DFT results

When the (010) surface of Nb2VSe4 (space group C2/m) (8.6 Å film) is calculated with HSE06 (remark: not the ground state), the density of states N(E) averaged over approximately E<sub>F</sub> ± 0.2 eV is 0.124 states/eV per atom, the spin polarisation in the vicinity of the Fermi level is 93.58 % and the maximum atom-resolved spin moment is 2.524 Bohr magnetons.